Computed values

Task: estimate the r2SCAN+rVV10 result for BaTiO3 with the perovskite structure ((111) orientation, film under 0% biaxial strain, in Cm, with pseudocubic a ≤ b ≤ c) (remark: this method missed its lab check; functionals give different space groups; the cell is polar, so this may be a frozen ferroelectric's response; r2SCAN+rVV10 missed a lab check of how strain shifts anatase's soft mode).
Answer: soft-mode share of the ionic permittivity along a 0.26, soft-mode share of the ionic permittivity along b 0.24 and soft-mode share of the ionic permittivity along c 0.24